According to vdW-DF-cx, tetragonal Ca2Cu4Zn3Al intermetallic in P-4m2 has a mean density of states in a window of roughly ±0.4 eV centred on EF of 0.449 states/eV per atom.

At the revM11 level, the Zr_Ta defect in tetragonal VTaO4 (vanadium tantalum oxide) in I41md (site fraction 1/6) shows a net spin magnetization integrated over the cell of 11 μ_B and a maximum local spin moment of 1.888 μ_B.

At the HSE06+D3 level, monoclinic Ag2CdP2S6 in C2/c shows an average electron effective mass of 0.28 m_e.

According to PBEsol, tetragonal CdIn2GeAs4(100) in I-42m (12.0 Å thin film) has a specific surface energy of 0.9 J/m2.

At the PBEsol level, Ge substituting for Al in K3AlO3 in C2/m (1 in 4) shows a substitution energy of 4.0 eV.

According to r2SCAN, the (11-20) facet of trigonal Zr3MoAl2N2 (zirconium molybdenum aluminum nitride) in P3m1 (7.9 Å thin film) has a specific surface energy of 1.8 J/m2.

According to PET-MAD-S 1.6 (machine-learned potential), Rb on the K site in KGeTe$_3$ in P-1, triclinic (1 out of 6) has a substitution energy of -0.1 eV.

At the M06 level, the Al_Ga^{×} defect in orthorhombic GaAlBN3 in Cmc21 (24-site supercell) shows a computed largest spacing between adjacent energy levels near the Fermi level of 6.165 eV and a computed E_gap (HOMO-LUMO) of 6.165 eV.

According to r2SCAN, the V_P^{×} defect in tetragonal In2Al2PSb3 in P-4m2 (32-site supercell) has an average outward displacement of the defect's nearest neighbors of -0.250 Å and a maximum displacement of a host atom from its unrelaxed position of 0.296 Å.

At the MS0 level, the (001) facet of tetragonal LaIr4B4 (lanthanum iridium boride) in P42/n (7.9 Å thin film) shows a mean density of states in a window of roughly ±0.2 eV centred on EF of 0.386 states/eV per atom.

According to GW (G0W0 from PBE), a (001) slab of Tl2ZrBr6 (thallium zirconium bromide) (film thickness ~12 Å, plane indexed on the ordered lattice, I replacing the outermost Br atoms) has a computed energy gap of 4.4 eV.

At the SevenNet-l3i5 (machine-learned potential) level, the I_Te defect (site 2 of 3) in monoclinic HgZn5Se3Te3 in Cm (site fraction 1/9) shows a substitution energy of -0.2 eV.

According to r2SCAN, the (11-20) facet of trigonal RbKAg2Te2 (rubidium potassium silver telluride) in P-3m1 (7.1 Å thin film) has an electron affinity χ of 2.7 eV.

At the r2SCAN level, the (11-20) facet of rhombohedral YLuO3 (yttrium lutetium oxide) in R3c (11.4 Å thin film) shows a specific surface energy of 1.5 J/m2.

At the r2SCAN level, the Te_Cd^{×} defect (site 2 of 3) in trigonal Cd5ZnSe5Te in P3 (36-site supercell) shows an average outward displacement of the defect's nearest neighbors of 0.271 Å and a maximum displacement of a host atom from its unrelaxed position of 0.655 Å.

At the HISS level, Y6SiS5 in C2/m shows a mean density of states in a window of roughly ±0.4 eV centred on EF of 0.310 states/eV per atom.

According to HISS, the (100) facet of tetragonal AgZn2GaO4 (silver zinc gallium oxide) in I-42m (9.6 Å thin film) has an ionization energy of 8.3 eV.

At the r2SCAN+D3(BJ) level, the Sn_Bi defect in rhombohedral Sr3Bi2 intermetallic in R-3c (site fraction 1/12) shows a net spin magnetization integrated over the cell of 1 μ_B and a maximum local spin moment of 0.380 μ_B.

According to HSE12s, the (101) facet of tetragonal CaFe2Si2 (calcium iron silicide) in I4/mmm (3.6 Å thin film) has a mean density of states in a window of roughly ±0.2 eV centred on EF of 0.280 states/eV per atom and a maximum local spin moment of 2.887 μ_B.

At the r2SCAN level, a two-dimensional crystal of monoclinic Hf2SnSe6 (hafnium tin selenide) in C2/m (1 ML) (remark: doubtful: it includes the strain energy of another functional's geometry) shows a heat of formation of -1.1 eV atom⁻¹.

At the PBEsol level, triclinic SrCaAg intermetallic in P-1 shows a mean density of states in a window of roughly ±0.4 eV centred on EF of 0.813 states/eV per atom.

According to SCAN+rVV10, the v_Se^{×} defect (3-fold site) in monoclinic PdV2S2Se4 in C2/m (27-atom supercell, referenced to the pure elements) (remark: doubtful: it includes the strain energy of another functional's geometry) has a formation enthalpy of 1.6 eV.

At the HSE06 level, the V_B^{×} defect (9-fold site) in orthorhombic TaW2B4 (tantalum tungsten boride) in Immm (35-atom supercell, referenced to the pure elements) (remark: doubtful: it includes the strain energy of another functional's geometry) shows a formation enthalpy of 0.3 eV.

At the GAM level, the Ni_Cu defect (site 2 of 2) in hexagonal Y2Cu2Te (yttrium copper telluride) in P-6m2 (site fraction 1/12) shows a mean density of states in a window of roughly ±0.4 eV centred on EF of 0.635 states/eV per atom.

According to PBEsol, rhombohedral In4GaAs3Sb2 in R3m has a Hill shear modulus of 23.14 GPa, an isotropic Young's modulus in the Voigt–Reuss–Hill (VRH) scheme of 60.16 GPa, a C11 of 82.32 GPa, a C12 of 35.60 GPa, a C13 of 29.81 GPa and a C33 of 96.54 GPa.

At the AM05 level, monoclinic HfZrSi4C6 in Cm (remark: doubtful: it includes the strain energy of another functional's geometry) shows a ΔE_mix vs. Imm2 ZrSi2C3 and Imm2 HfSi2C3 of 0.366 meV/atom.

According to evGW0@r2SCAN, the (0001) surface of hexagonal LaH3O3 in P63/m (5.7 Å film) (remark: doubtful) has a computed energy gap of 7.3 eV.

At the r2SCAN+D3(BJ) level, the V_S^{×} defect (site 3 of 3) in monoclinic Mo2S3Te in P2/m (24-atom supercell, referenced to the pure elements) shows a formation enthalpy of 3.3 eV.

According to r2SCAN+D3(BJ), K2NiF4-type Ca2SiO4 has a computed largest spacing between adjacent energy levels near the Fermi level of 4.904 eV and a computed E_gap (HOMO-LUMO) of 4.904 eV.

According to PBEsol, a (100) slab of WPd3 intermetallic (t_film ≈ 9 Å, surface ∥ parent {0001}_hex) has a computed energy gap of 0.0 eV.

At the mBEEF level, a (001) slab of Hf4VC5 (hafnium vanadium carbide) (thickness ≈ 11 Å, indexed as {100} in the underlying cubic cell) shows a computed energy gap of 0.0 eV.

At the TASK level, P substituting for As (next to 6 Zr) in HfZrSbAs in P-3m1 (1 in 8) shows a mean density of states in a window of roughly ±0.4 eV centred on EF of 0.265 states/eV per atom.